* TiAgB in Cmcm, +1.2% biaxial strain in the (100) plane: r²SCAN volume 12.7 Å³/atom